DFT results

Within LDA, Ge2SSe (R-3m) is found to have a lowest zone-center optical phonon frequency (negative if imaginary) of -101.1 cm-1.